Computed values

formula, system, functional, remark, result
"Pca2₁ ZrO2 with 3.12% Mg on cation sites, compensated by vacancies on 1.56% of O sites", "(111) film, +1% biaxial strain, Zr31MgO63 SQS cell, single domain, axis 1 = long axis, axis 3 ∥ P (fluorite reference)", r²SCAN, not checked against measurements, e33 -1.26 C/m2; e31 -2.21 C/m2; e32 -1.90 C/m2; e15 -0.35 C/m2; e24 0.70 C/m2
"amorphous Si3N4, surface groups: 4.3 NH2/nm² + 4.3 NH/nm²", "reaction [C5H7O2]* + Ru(tmm)(CO)3 → [C5H7O2]Ru(tmm)(CO)2* + CO (Ru(tmm)(CO)3 = tricarbonyl(trimethylenemethane)ruthenium) at a full inhibitor layer of acetylacetone (enol) (bound by Hacac + NH2* → C5H7O2* + NH3; 3.4 per nm²), less one molecule per cell,, surface cell area 1.16 nm²", optB88-vdW//r2SCAN+rVV10, not checked against measurements; its edge-sharing tetrahedra may be unusually reactive; one patch of a glass that a learned potential made; the slab has a lower form, ΔE_rxn (separated reactants → adsorbed products) 0.33 eV; E(separated products) − E(separated reactants) 0.58 eV